compound & space group & method & phonon free energy Fph(50 K) [meV atom⁻¹] & phonon free energy Fph(100 K) [meV atom⁻¹] & phonon free energy Fph(200 K) [meV atom⁻¹] & phonon free energy Fph(298 K) [meV atom⁻¹] & phonon free energy Fph(600 K) [meV atom⁻¹] & phonon free energy Fph(1000 K) [meV atom⁻¹] \\
\hline
MgSr₂As₂ & No. 36 & r2SCAN+rVV10 & 27 & 22 & 0.0 & -33 & -177 & -428 \\